We ran r2SCAN+D3(BJ) on K2SrSnS4 (space group I-42m) and found that its hole effective mass (harmonic mean over directions) is 1.508 m_e.

When Ga2AlP2As (space group I-4m2) is calculated with GGA-PBEsol, the hole effective mass (harmonic mean over directions) is 0.216 m_e, the Voigt–Reuss–Hill shear modulus is 47.14 GPa, the Young's modulus (Voigt–Reuss–Hill average) is 118.3 GPa, the stiffness matrix element C11 is 153.0 GPa and the stiffness matrix element C12 is 30.81 GPa.

We ran PBEsol+D3 on ZnInAsSe (space group R3m) (remark: doubtful: the gap is so narrow that the bands may be inverted) and found that its hole effective mass (harmonic mean over directions) is 0.075 m_e.

We ran GGA-PBEsol on InZnRhO4 (space group Imma) and found that its hole effective mass (harmonic mean over directions) is 1.958 m_e, its Voigt–Reuss–Hill shear modulus is 53.02 GPa, its Young's modulus (Voigt–Reuss–Hill average) is 143.7 GPa, its frequency of the highest optical mode at Γ in the computed cell is 608.5 cm⁻¹, its Voigt-Reuss-Hill Poisson ratio ν_VRH is 0.355 and its longitudinal acoustic velocity (polycrystalline average) is 5.809 km s⁻¹.